First-principles data

crystal	space group	theory	remark	result
HfAuIn	I4/mmm	r2SCAN	-	unscreened Drude plasma energy 4.59 eV; unscreened plasma energy (minimum over polarisation directions) 2.89 eV; lowest bulk plasmon energy 12.61 eV; solar-weighted absorptance of an optically thick sample 43 %; luminous transmittance T_lum for a 10 nm thin film 12 %; spectral width of the indefinite-permittivity range 0.00 eV
Ag5InF8	I-4	r2SCAN	-	in-plane electron effective mass m*ab 0.43 m₀; me*[001] 0.41 m₀
SrMg2Pd2	I4/mmm	r2SCAN	-	bare plasma frequency ωpl 4.75 eV; rms electron group velocity at EF 6.52 ×10⁵ m/s; λ × ρ0 15.6 ×10⁻¹⁶ Ω m²; minimum unscreened plasma frequency 4.49 eV; maximum Drude plasma frequency 4.88 eV; ρ × λ (best axis) 14.8 ×10⁻¹⁶ Ω m²
LaIrAsO	P4/nmm, tetragonal	r2SCAN	metallic, and in good metals electrons carry most of the heat	electronic part of the thermal conductivity at 300 K derived from the electrical resistivity via the W–F law 12 W/m-K; Pugh's ratio B/G 1.88; longitudinal wave speed cL 4.46 km/s; shear wave velocity 2.49 km/s; mean acoustic wave velocity 2.77 km/s; θ_Debye 314 K; κ_min 0.76 W/m-K
C₁₆H₁₄O₂	P2₁, monoclinic	r²SCAN+rVV10	-	carbon 2p occupation number per atom 2.8; centroid of the occupied C 2p PDOS (E_VBM = 0) -4.43 eV; hydrogen 1s occupation number per atom 0.7; centroid of the occupied H 1s PDOS (E_VBM = 0) -5.35 eV; oxygen 2p occupation number per atom 4.4; centroid of the occupied O 2p PDOS (E_VBM = 0) -3.52 eV
SrMoF₇	P2₁, monoclinic	r²SCAN+U	-	electron effective mass along b 32 m₀; electron effective mass along a 41 m₀
K₃MgBr₆	Cmc2₁, orthorhombic	r²SCAN+rVV10	-	volume per atom 36 Å^3/atom
Y5Pd2In4	Pbam	r2SCAN	-	average partial charge on yttrium by Bader partitioning 1.54 e; average partial charge on palladium by Bader partitioning -1.64 e; average partial charge on indium by Bader partitioning -1.11 e
W₂Ga₂Al₇	C2/m, monoclinic	r2SCAN	-	unscreened Drude plasma energy 3.47 eV; unscreened plasma energy (minimum over polarisation directions) 2.42 eV; lowest bulk plasmon energy 17.77 eV; solar-weighted absorptance of an optically thick sample 49 %; luminous transmittance T_lum for a 10 nm thin film 20 %; spectral width of the indefinite-permittivity range 0.00 eV
NbZnGa	Amm2, orthorhombic	r2SCAN	-	resistivity × MFP, worst axis 35.0 ×10⁻¹⁶ Ω m²
CdGaCrO₄	Imma, orthorhombic	HSE06	-	magnitude of the largest Cr magnetic moment within atomic spheres 2.51 μB
CoIr	R-3m	r2SCAN	-	maximum sphere-projected spin moment 2.01 μB
Ba2LaMoO6	C2/m	r²SCAN+U	-	mean atomic spin moment of molybdenum including its induced spin density 1 μB
RbMn(CN)₃	P2₁/c, monoclinic	r²SCAN shifted to the HSE06 gap	-	refractive index at 589 nm for light polarized at 7° to a 2.10; nb(589 nm) 2.15; n(589 nm) nearly ⊥ ab 2.28
La₂Rh₂Ga	Cmce, orthorhombic	r2SCAN	-	gallium 4s occupation number per atom 1.2; centre of gravity of the occupied Ga 4s states with respect to the Fermi energy -7.00 eV; gallium 4p occupation number per atom 2.1; centre of gravity of the occupied Ga 4p states with respect to the Fermi energy -2.55 eV
Hf₃TiN	C2/m, monoclinic	r2SCAN	-	bare plasma frequency ωpl 2.79 eV; rms electron group velocity at EF 2.33 ×10⁵ m/s; λ × ρ0 16.4 ×10⁻¹⁶ Ω m²; minimum unscreened plasma frequency 2.67 eV; maximum Drude plasma frequency 2.97 eV; ρ × λ (best axis) 15.5 ×10⁻¹⁶ Ω m²